* B20 GaPt, after r2SCAN structural relaxation: HSE06 + Boltzmann transport with a constant relaxation time (remark: the same calculation in r2SCAN missed its lab check on Hall coefficients for a constant mean free path) 295 K ordinary Hall coeff. (low field, − for electrons, + for holes) 7.00 ×10⁻¹⁰ m³/C
* diamond cubic Si [Fd-3m], Al on Si's site next to Au on Si's site, charge +1, spin 1/2, about Cs symmetry, nucleus: Al with 3 Si at 2.42 to 2.44 Å and 1 Au at 2.56 Å, part of the defect, 3.98 Å from the atom with the most spin: r2SCAN on HSE06 geometries ²⁷Al CQ 16.6 MHz, atomic spin population (Voronoi partitioning) 0.014 electrons
* bare TiN(100) slab, reaction RuO4 → RuO3* + O* at a full inhibitor layer of trimethoxy(phenyl)silane (bound by SiPh(OMe)3 → SiC8H11O2* + CH3O*; 1.1 per nm²), less one molecule per cell,, lateral cell area 1.78 nm², under 10 Pa of gas: transition-state theory on optB88-vdW//r2SCAN+rVV10 (remark: not checked against measurements; an unconfirmed saddle; other bonds change too; with estimated vibrations) log10 of the site-normalised net rate (s⁻¹) at 150 °C, parallel reactions not considered 4.3, log10 of the site-normalised net rate (s⁻¹) at 250 °C, parallel reactions not considered 4.3, log10 of the site-normalised net rate (s⁻¹) at 350 °C, parallel reactions not considered 4.2
* Zn(C2H5)2 + SiH4 → Zn(C2H5)(SiH3) + C2H6 silylation transition state in the gas phase, along the singlet reaction coordinate: ωB97X-D3(BJ) bond-breaking Zn···C distance 2.15 Å, bond order (Mayer) of the Zn–C bond undergoing cleavage 0.61, bond-breaking H···Si distance 1.91 Å, bond order (Mayer) of the H–Si bond undergoing cleavage 0.36, incipient Zn–Si bond distance 2.61 Å, forming-bond Zn-Si Mayer BO 0.47
* amorphous mixed oxide of indium, gallium and zinc in the atomic proportions 1:2:1, O atom (bonded to 1 In, 2 Ga and 1 Zn; 2.91 Å from the defect) at an O vacancy holding one H (charge +1; as H on metal; the missing O was bonded to 3 Ga; nearest metals Ga at 1.7 Å, Ga at 2.7 Å, Zn at 3.2 Å, Ga at 3.3 Å and Zn at 3.5 Å): r²SCAN (remark: such values missed their lab check; a learned potential made the glass) nuclear quadrupole coupling constant C_Q of ¹⁷O -2.47 MHz, electric field gradient asymmetry parameter 0.35
* amorphous InGaZnO4 of low density (4.75 g/cm³), Ga atom (neighbours O at 1.85, 1.86, 2.02 and 2.09 Å; H at 1.72 Å; nearest metal Zn at 2.91 Å; 1.72 Å from the defect) at interstitial H (charge -1; as H on metal; nearest metals Ga at 1.7 Å, Zn at 1.7 Å, Zn at 3.4 Å, In at 3.6 Å and Zn at 3.6 Å): HSE06 on r2SCAN geometries (remark: such values missed their lab check; a learned potential made the glass; usually not the lowest form at this charge) ⁷¹Ga NMR quadrupolar coupling parameter C_Q -30.4 MHz, electric field gradient asymmetry parameter 0.25
* gas-phase dissociation AsCl2(SMe)⁺ → AsCl(SMe)⁺ + Cl: ωB97M-V//ωB97X-D3(BJ) (remark: not checked against measurements) fragmentation energy at 0 K 1.65 eV
* intermediate of the gas-phase ligand exchange RuCp2 + AlH3 → RuHCp + AlH2Cp, spin singlet, original and newly formed bonds coexisting: ωB97X-D3(BJ) separation of the aluminum and carbon atoms between which the reaction forms a bond 2.01 Å, MBO of the Al–C bond that forms in the reaction 1.06
* amorphous mixed oxide of indium, gallium and zinc in the atomic proportions 5:1:6, Zn atom (bonded to 4 O at 1.95 to 2.12 Å), defect-free quenched configuration #2: r2SCAN with semicore states (remark: such values missed their lab check; a learned potential made the glass) ⁶⁷Zn quadrupole coupling constant (C_Q) 24.7 MHz
* one F atom replacing one O atom in amorphous In-Ga oxide (In:Ga atomic ratio 3:1): HSE (remark: a learned potential made the glass; not checked against measurements; some sites trap no further electrons; some of its traps are shallow in r2SCAN, and may ionise in a larger cell) standard deviation over sites of the Fermi level at which charge states +1 and -1 have equal formation energy 0.39 eV
* solid Al(C11H24N3)3 (C11H24N3 has SMILES CCN(CC)C(=NC(C)C)[N-]C(C)C), molecular solid in C2/c, primitive cell of 2 formula units, assumed to pack like the corresponding indium compound: rev-vdW-DF2 calculated density 1.086 g/cm3, unit-cell length along the unique axis 12.061 Å
* surface reaction CH2C(CH2)CH2O_ads → CH2C(CH2)CHO_ads + H_ads on single-crystal Ru(10-11): RPBE//rev-vdW-DF2 (remark: not checked against measurements) reaction energy relative to isolated adsorbed species, without coadsorbate interactions -0.46 eV
* gas-phase dissociative ionization e⁻ + Bi(OtBu) → Bi⁺ + OtBu + 2 e⁻: ωB97M-V//ωB97X-D3(BJ) (remark: not checked against measurements; an atom's spin-orbit lowering may be too small) thermochemical threshold Eth(0 K) 9.53 eV
* SiO adsorbed on NiSi(111) exposing both Ni and Si atoms: rev-vdW-DF2 (remark: this method missed its lab check) adsorbate binding energy (negative = attractive) -3.12 eV, formation energy relative to H2O(g), SiH4(g) and H2(g) -1.82 eV
* amorphous SiO2 with 4.1 OH per nm², reaction [C4H10O2Si]H* + Ru(EtCp)2 → [C4H10O2Si]Ru(EtCp)* + EtCpH (Ru(EtCp)2 = bis(ethylcyclopentadienyl)ruthenium) at a full inhibitor layer of butyltrihydroxysilane (bound by Si(nBu)(OH)3 + H* → SiC4H11O2* + H2O; 2.8 per nm²), 1.45 nm² cell, gas at 10 Pa: transition-state theory on rev-vdW-DF2//r2SCAN+rVV10 (remark: not checked against measurements; one patch of a glass that a learned potential made; the slab has a lower form; with estimated vibrations) log10 of the site-normalised net rate (s⁻¹) at 150 °C, parallel reactions not considered -20.2, log10 of the site-normalised net rate (s⁻¹) at 250 °C, parallel reactions not considered -16.3, log10 of the site-normalised net rate (s⁻¹) at 350 °C, parallel reactions not considered -13.6
* gaseous TaI4, partial pressure 10 Pa in 100 Pa of N2: unimolecular rate theory on PBE0-D3(BJ) (remark: the same calculation in ωB97M-V missed its lab check on main-group rates) upper bound on the total one-step unimolecular decomposition rate constant, as log10(k/s⁻¹), at 100 °C -25.0, upper bound on the total one-step unimolecular decomposition rate constant, as log10(k/s⁻¹), at 200 °C -16.5, upper bound on the total one-step unimolecular decomposition rate constant, as log10(k/s⁻¹), at 300 °C -11.2, upper bound on the total one-step unimolecular decomposition rate constant, as log10(k/s⁻¹), at 400 °C -7.7, temperature giving an upper bound of 0.01 s⁻¹ on the total first-order rate constant for one-step unimolecular decomposition 675 °C